Calculated properties

We ran DFT (r2SCAN) on AlB2 (aluminum boride) [P6/mmm] and found that its a-axis lattice constant is 2.993 Å and its lattice parameter c is 3.268 Å. Measurements on it find a = 3.005 Å (hexagonal). We ran DFT (r2SCAN) on MoIrSi (molybdenum iridium silicide) [Pnma] and found that its a-axis lattice constant is 6.201 Å, its lattice parameter b is 3.856 Å and its lattice parameter c is 7.082 Å.